- HgBiSb in R3m, rhombohedral: RPA on RPBE's orbitals, for r2SCAN+rVV10's lowest face surface energy in the random phase approximation 0.24 J/m^2